DFT results

We ran r2SCAN on PdAu14Sb in Amm2, no. 38 and found that its states at Fermi level with spin-orbit coupling is 0.35 per eV per atom.